DFT results

At the HSE06 hybrid DFT level, Ge2InKO6 (No. 15) shows a calculated largest gap near EF of 4.356 eV and a calculated E_gap (HOMO-LUMO) of 4.356 eV.
According to r²SCAN+D3(BJ), a neutral vacant gallium site (site 2 of 4) in Ga4SSe3 (No. 26) (simulation box of 32 atoms) (remark: doubtful: the moment doesn't fit the electron count, so bands are partly filled on this k-mesh) has a calculated largest gap near EF of 1.121 eV and a calculated E_gap (HOMO-LUMO) of 0.000 eV.